Calculated properties

Within r2SCAN, O at an interstitial site in amorphous InGaZnO₄ formed by cooling at 270 K/ps (at a site where it rests at charge 0 as a peroxide ion, with O bonded to Zn at 2.02 Å, Ga at 2.06 Å, and O bonded to Ga at 1.98 Å, Zn at 2.03 Å) (remark: a learned potential made the glass; not checked against measurements, and a related check on crystals missed; a single hole may be bound too weakly; one site in one model; includes a lasting rearrangement of the glass) is found to have a transition level below conduction band (0/-1) of 1.05 eV, a transition level below conduction band (-1/-2) of 0.96 eV, a transition level above valence band (0/-1) of 0.45 eV and a transition level above valence band (-1/-2) of 0.54 eV.
Within dielectric-dependent range-separated hybrid r2SCAN, As-for-N substitution in a suspended h-BN monolayer (remark: the conduction band edge is a weakly bound state; such values missed their lab check) is found to have a transition level below conduction band (+1/0) of 7.18 eV and a transition level below conduction band (0/-1) of 0.59 eV.
Within HISS, substitutional N on the O site in amorphous In-Ga-O (In:Ga = 3:1) (at an O site originally bonded to Ga at 1.81 Å, Ga at 1.99 Å, In at 2.10 Å) (remark: a learned potential made the glass; not checked against measurements, and a related check on crystals missed; a single hole may be bound too weakly; one site in one model) is found to have a transition level below conduction band (+1/0) of 0.43 eV and a transition level above valence band (+1/0) of 2.79 eV.
substitutional N on the O site in amorphous In-Zn-O (In:Zn = 1:3) (at an O site originally bonded to Zn at 1.95 Å, Zn at 1.98 Å, Zn at 2.01 Å, In at 2.22 Å) was studied in DD-PBE0 (remark: a learned potential made the glass; not checked against measurements, and a related check on crystals missed; a single hole may be bound too weakly; one site in one model), where its transition level below conduction band (+1/0) equals 1.26 eV, its transition level below conduction band (0/-1) equals 1.44 eV, its transition level above valence band (+1/0) equals 1.42 eV and its transition level above valence band (0/-1) equals 1.24 eV.
Within HISS, O at an interstitial site in amorphous In-Ga-Zn oxide (In:Ga:Zn = 2:1:3 at. ratio) (at a site where it rests at charge 0 as a peroxide ion, with O bonded to Zn at 1.99 Å, Zn at 2.01 Å, Zn at 2.41 Å, and O bonded to Zn at 2.05 Å, Zn at 2.18 Å, In at 2.27 Å) (remark: a learned potential made the glass; not checked against measurements, and a related check on crystals missed; a single hole may be bound too weakly; one site in one model; includes a lasting rearrangement of the glass) is found to have a transition level below conduction band (0/-1) of 0.55 eV, a transition level below conduction band (-1/-2) of 1.34 eV, a transition level above valence band (0/-1) of 2.45 eV and a transition level above valence band (-1/-2) of 1.66 eV.
substitutional N on the O site in amorphous In-Ga-O (In:Ga = 1:1) (at an O site originally bonded to Ga at 1.90 Å, Ga at 1.92 Å, In at 2.24 Å) was studied in HSE06 (relaxed in HSE06) (remark: a learned potential made the glass; not checked against measurements, and a related check on crystals missed; the RPA puts such levels lower in energy; one site in one model; may include the glass's own relaxation; includes a lasting rearrangement of the glass), where its transition level below conduction band (+1/-1) equals 0.76 eV.
H_i defect in amorphous Ga-Zn oxide, cation ratio Ga:Zn = 1:5 (150-atom sample no. 1) was studied in DD-PBE0 (remark: a learned potential made the glass; not checked against measurements), where its transition level below conduction band (+1/-1, between each charge's most stable site, counting only the hydride at -1) equals -0.01 eV and its transition level below conduction band (+1/-1, between each charge's most stable site) equals 0.08 eV.
O_i defect in amorphous In-Zn oxide, cation ratio In:Zn = 2:1 (mean over sites) was studied in r2SCAN (remark: a learned potential made the glass; not checked against measurements, and a related check on crystals missed; the RPA puts such levels lower in energy), where its transition level below conduction band (0/-2) equals 0.44 eV.
interstitial molecular O₂ in amorphous In-Ga-Zn-O with In:Ga:Zn of 5:1:3 (at a site beside a void where it rests at charge 0 as a triplet O2 molecule, with O bonded to no metal, and O bonded to no metal) was studied in HISS (remark: a learned potential made the glass; not checked against measurements, and a related check on crystals missed; one site in one model), where its transition level below conduction band (0/-2) equals 0.37 eV, its transition level below conduction band (0/-1) equals 0.57 eV and its transition level below conduction band (-1/-2) equals 0.16 eV.
substitutional N on the O site in amorphous In-Zn-O (In:Zn = 5:1) (at an O site originally bonded to Zn at 1.87 Å, Zn at 1.91 Å, In at 2.03 Å) was studied in HSE06 (relaxed in HSE06) (remark: a learned potential made the glass; not checked against measurements, and a related check on crystals missed; one site in one model), where its transition level below conduction band (+1/0) equals 0.17 eV, its transition level below conduction band (0/-1) equals 0.02 eV, its transition level above valence band (+1/-1) equals 2.03 eV, its transition level above valence band (+1/0) equals 1.95 eV and its transition level above valence band (0/-1) equals 2.10 eV.
Within r2SCAN, O at an interstitial site in amorphous In-Ga-Zn oxide (In:Ga:Zn = 1:2:1 at. ratio) (at a site where it rests at charge 0 as a peroxide ion, with O bonded to Ga at 1.89 Å, Zn at 2.09 Å, and O bonded to Zn at 2.03 Å, In at 2.16 Å) (remark: a learned potential made the glass; not checked against measurements, and a related check on crystals missed; a single hole may be bound too weakly; one site in one model; a lower form of another sort isn't counted) is found to have a transition level below conduction band (0/-1) of 0.42 eV, a transition level below conduction band (-1/-2) of 1.56 eV, a transition level above valence band (0/-1) of 1.32 eV and a transition level above valence band (-1/-2) of 0.18 eV.
Within HSE06 (relaxed in HSE06), interstitial O in amorphous In-Ga-Zn oxide (In:Ga:Zn = 1:4:1) (at a site where it rests at charge 0 as a peroxide ion, with O bonded to Zn at 1.96 Å, Ga at 2.08 Å, and O bonded to Ga at 1.88 Å, Zn at 2.08 Å) (remark: a learned potential made the glass; not checked against measurements, and a related check on crystals missed; one site in one model) is found to have a transition level below conduction band (0/-1) of 0.58 eV, a transition level below conduction band (-1/-2) of 1.13 eV, a transition level above valence band (0/-2) of 2.21 eV, a transition level above valence band (0/-1) of 2.49 eV and a transition level above valence band (-1/-2) of 1.94 eV.
O_i defect in amorphous In-Ga oxide, cation ratio In:Ga = 2:1 (at a site where it rests at charge 0 as a peroxide ion, with O bonded to Ga at 2.07 Å, In at 2.31 Å, In at 2.55 Å, and O bonded to In at 2.14 Å, In at 2.19 Å) was studied in DD-PBE0 (remark: a learned potential made the glass; not checked against measurements, and a related check on crystals missed; a single hole may be bound too weakly; one site in one model), where its transition level below conduction band (0/-1) equals 0.44 eV, its transition level below conduction band (-1/-2) equals 1.60 eV, its transition level above valence band (0/-1) equals 2.78 eV and its transition level above valence band (-1/-2) equals 1.62 eV.
Within HSE06 (relaxed in HSE06), O at an interstitial site in amorphous In-Ga-Zn oxide (In:Ga:Zn = 5:1:6 at. ratio) (at a site where it rests at charge 0 as a peroxide ion, with O bonded to Zn at 2.04 Å, In at 2.22 Å, and O bonded to In at 2.36 Å, In at 2.44 Å, In at 2.47 Å) (remark: a learned potential made the glass; not checked against measurements, and a related check on crystals missed; one site in one model; includes a lasting rearrangement of the glass) is found to have a transition level below conduction band (0/-1) of 0.33 eV, a transition level below conduction band (-1/-2) of 1.28 eV, a transition level above valence band (0/-2) of 1.48 eV, a transition level above valence band (0/-1) of 1.95 eV and a transition level above valence band (-1/-2) of 1.00 eV.
Within HSE06, an interstitially incorporated O₂ molecule in amorphous gallium-zinc oxide (Ga:Zn molar ratio of 1:2) (at a site beside a void where it rests at charge 0 as a triplet O2 molecule, with O bonded to no metal, and O bonded to no metal) (remark: a learned potential made the glass; not checked against measurements, and a related check on crystals missed; one site in one model; includes a lasting rearrangement of the glass) is found to have a transition level below conduction band (0/-2) of 0.68 eV and a transition level below conduction band (-1/-2) of 0.73 eV.
a-Ga₂O₃:H_i (180-atom sample no. 4) was studied in HSE06 (remark: a learned potential made the glass; not checked against measurements; the RPA puts such levels lower in energy), where its transition level below conduction band (+1/-1, between each charge's most stable site, counting only the hydride at -1) equals 0.07 eV and its transition level below conduction band (+1/-1, between each charge's most stable site) equals 0.08 eV.
Within r2SCAN, substitutional N on the O site in amorphous Ga-Zn-O (Ga:Zn = 2:1) (at an O site originally bonded to Ga at 1.87 Å, Ga at 1.90 Å, Ga at 1.94 Å) (remark: a learned potential made the glass; not checked against measurements, and a related check on crystals missed; the RPA puts such levels lower in energy; one site in one model) is found to have a transition level below conduction band (+1/-1) of 1.53 eV.
O at an interstitial site in amorphous In-Ga-Zn oxide (In:Ga:Zn = 1:3:6 at. ratio) (at a site where it rests at charge 0 as a peroxide ion, with O bonded to Ga at 1.95 Å, Zn at 2.00 Å, Zn at 2.23 Å, and O bonded to In at 2.31 Å, In at 2.36 Å) was studied in HISS (remark: a learned potential made the glass; not checked against measurements, and a related check on crystals missed; a single hole may be bound too weakly; one site in one model), where its transition level below conduction band (0/-1) equals 1.08 eV and its transition level above valence band (0/-1) equals 2.42 eV.
Within HISS, interstitial O in amorphous In-Ga-Zn oxide (In:Ga:Zn = 1:1:2) (at a site where it rests at charge 0 as a peroxide ion, with O bonded to Ga at 1.97 Å, Ga at 2.05 Å, and O bonded to Ga at 1.92 Å, Zn at 1.95 Å) (remark: a learned potential made the glass; not checked against measurements, and a related check on crystals missed; a single hole may be bound too weakly; one site in one model; includes a lasting rearrangement of the glass) is found to have a transition level below conduction band (0/-1) of 0.56 eV, a transition level below conduction band (-1/-2) of 1.55 eV, a transition level above valence band (0/-1) of 2.87 eV and a transition level above valence band (-1/-2) of 1.88 eV.
Within HSE06, a hole-induced peroxide defect (self-trapped holes, net charge +2) in amorphous In-Ga-Zn oxide of atomic ratio In:Ga:Zn = 2:3:1 (mean over sites at the top of the valence band) (remark: a learned potential made the glass; not checked against measurements, and a related check on crystals missed) is found to have a transition level below conduction band (+2/0) of 1.85 eV and a transition level above valence band (+2/0) of 0.84 eV.
a-InGaZnO (In:Ga:Zn = 1:3:2) with one O atom replaced by N (at an O site originally bonded to Ga at 1.89 Å, Zn at 1.99 Å, Zn at 1.99 Å, Zn at 2.00 Å) was studied in HSE06 (relaxed in HSE06) (remark: a learned potential made the glass; not checked against measurements, and a related check on crystals missed; one site in one model), where its transition level below conduction band (+1/0) equals 0.67 eV, its transition level below conduction band (0/-1) equals 1.24 eV, its transition level above valence band (+1/-1) equals 1.83 eV, its transition level above valence band (+1/0) equals 2.12 eV and its transition level above valence band (0/-1) equals 1.55 eV.
Within HSE06, an O vacancy holding one H in amorphous In2O3 (mean over 3 sites with 4 In around the site) (remark: a learned potential made the glass; not checked against measurements; the RPA puts such levels lower in energy; leaves out sites that trap nothing; some of its traps are shallow in r2SCAN, and may ionise in a larger cell) is found to have a transition level below conduction band (+1/-1) of -1.21 eV and a transition level below conduction band (+1/-1, after any downhill hop at each charge) of -1.50 eV.
interstitial molecular O₂ in amorphous In-Ga-Zn-O with In:Ga:Zn of 3:2:1 (at a site beside a void where it rests at charge 0 as a triplet O2 molecule, with O bonded to Zn at 2.36 Å, and O bonded to no metal) was studied in r2SCAN (remark: a learned potential made the glass; not checked against measurements, and a related check on crystals missed; one site in one model), where its transition level below conduction band (0/-2) equals 0.33 eV, its transition level below conduction band (0/-1) equals 0.31 eV and its transition level below conduction band (-1/-2) equals 0.35 eV.
interstitial molecular O₂ in amorphous In-Ga-Zn-O with In:Ga:Zn of 3:1:1 (mean over sites beside voids) was studied in HSE06 (remark: a learned potential made the glass; not checked against measurements, and a related check on crystals missed), where its transition level below conduction band (0/-2) equals 0.19 eV, its transition level below conduction band (0/-1) equals 0.31 eV and its transition level below conduction band (-1/-2) equals 0.07 eV.